We ran PBEsol on the point defect V_Ga[0] (6-fold site) in MgZnGa4O8 [C2/m] (28-atom supercell, referenced to the pure elements) and found that its energy of formation is 8.85 eV.
We ran LDA (VWN) on a (001) slab of Pd6CuAl2 [Fmmm] (18.2 Å slab) and found that its theoretical band gap E_g is 0.00 eV.
We ran PBEsol on PtAg4 [I4/m] and found that its ΔE_f is 0.01 eV/atom.
When a (110) slab of double perovskite CaHe2ZrF6 (12.1 Å slab) is calculated with HSE06, the ionization potential is 10.29 eV.
When Ru2AlSi [P4/mmm] is calculated with r2SCAN, the ΔE_f is -0.77 eV/atom.
When neutral antisite vanadium on the manganese sublattice in TiV2Mn [Immm] (36-atom supercell, referenced to the pure elements) is calculated with PBEsol, the energy of formation is 0.99 eV.
We ran rev-vdW-DF2 on the (010) surface of Cu2HgGeS3Te [Cm] (7.9 Å film) (remark: doubtful: it includes the strain energy of another functional's geometry) and found that its surface energy γ is 0.45 J/m2.
We ran PBEsol on the point defect Cr_V in VNbCSn [P-3m1] (on 1 of 8 sublattice sites) and found that its substitution energy is 0.93 eV.
When the (100) surface of Sr5SSe4 [I4/mmm] (4.4 Å film) is calculated with rMS-RPBEl, the electron affinity is 1.59 eV.
When Nb2VPd9 [P4/mmm] is calculated with TASK, the density of states N(E) averaged over approximately E_F ± 0.4 eV is 0.740 states/eV per atom, the spin polarization ratio near the Fermi energy is 66.79 % and the largest single-site spin moment (m_max) is 2.643 Bohr magnetons.
We ran HSE06 on a neutral Ti vacancy in YTi2Rh2 [I4/mmm] (25-atom cell) and found that its density of states N(E) averaged over approximately E_F ± 0.4 eV is 0.731 states/eV per atom.
We ran r²SCAN+D3(BJ) on the point defect V_Al[0] in AlSbSe4 [C2/m] (supercell of 36 atoms) and found that its average nearest-neighbor outward relaxation at the defect site is -0.198 Å and its maximum atomic displacement in the host lattice is 0.618 Å.
We ran r2SCAN on a (100) slab of WRu3 [I4/mmm] (3.8 Å slab) and found that its WF is 4.53 eV.
When Zn substituting for Al (next to 6 Al, 3 Ta and 3 Zr) in Zr3Ta3Al2C4 [P3m1] (1 in 6) is calculated with r2SCAN, the substitution energy is 0.74 eV.
When a (10-10) slab of Ti6CuGa2 [P-62m] (6.3 Å slab) is calculated with HSEsol (remark: doubtful: it includes the strain energy of another functional's geometry), the surface energy γ is 2.39 J/m2.
Experimentally, bulk Ti2InN (Cr2AlC type, P63/mmc) has a band gap of 0 eV (a metal, no gap). When a (10-10) slab of Ti2InN MAX phase (7.9 Å slab) is calculated with HISS, the theoretical band gap E_g is 0.00 eV.
We ran MACE-MPA-0 (machine-learned potential) on lead tetragermanate (PbGe4O9) [P-6c2] and found that its ΔE_f is -1.73 eV/atom.
When Pb substituting for Ag in KNa2Ag3P2 [R-3m] (1 in 12) is calculated with r2SCAN, the c lattice constant is 19.79 Å, the avg. dopant–NN distance (2 neighbors) is 2.792 Å and the change in average atomic volume is 2.830 %.
When the point defect Bi_i[0] in BaRhBiO6 [P312] (27-atom supercell, referenced to the pure elements) is calculated with MACE-MPA-0 (machine-learned potential), the energy of formation is -2.05 eV.
When MnFeGe [Pnma] is calculated with PBEsol, the unit cell dimension a is 6.376 Å, the b is 3.182 Å, the c lattice constant is 7.495 Å, the density is 8.013 g/cm³, the average distance from each atom to its closest neighbor is 2.403 Å and the shortest nearest-neighbor distance is 2.353 Å.
We ran PBEsol on a (110) slab of VMnCoSi [F-43m] (4.0 Å slab) (remark: doubtful) and found that its WF is 4.67 eV.
We ran GW (G0W0 from r²SCAN) on the point defect Ge_Nb in TlNbOF4 [C2] (on 1 of 4 sublattice sites) (remark: doubtful) and found that its theoretical maximum gap around the Fermi energy is 4.347 eV.
When a (110) slab of HfFe2Ge [Fm-3m] (4.2 Å slab) is calculated with PBEsol, the largest single-site spin moment (m_max) is 1.007 Bohr magnetons.
We ran HSE06 on the point defect Bi_As in cadmium diarsenide (CdAs2) [I4122] (dopant: Bi, 6.25%) and found that its unit cell dimension a is 8.110 Å, its c lattice constant is 4.737 Å, its avg. dopant–NN distance (4 neighbors) is 2.826 Å and its change in average atomic volume is 2.024 %.